DFT results

According to r2SCAN, Li dissolved in zirconium boride (ZrB2) (P6/mmm) (rich limits set by the pure elements or spontaneous vacancies, ignoring other compounds) (remark: this method missed its lab check; may not be converged with the cell's size; this route is in doubt) has an equilibrium activation energy of diffusion by Zr vacancies, from its most stable site (Zr-rich) of 10.16 eV and an equilibrium activation energy of diffusion by Zr vacancies, from its most stable site (B-rich) of 6.96 eV.
At the PBEsol on r2SCAN geometries level, Pd dissolved in zirconium carbide (ZrC) (Fm-3m) (rich limits set by the pure elements or spontaneous vacancies, ignoring other compounds) (remark: the same calculation in r2SCAN missed its lab check; this route is in doubt) shows an equilibrium activation energy of diffusion by Zr vacancies, from its most stable site (Zr-rich) of 11.28 eV and an equilibrium activation energy of diffusion by Zr vacancies, from its most stable site (C-rich) of 8.38 eV.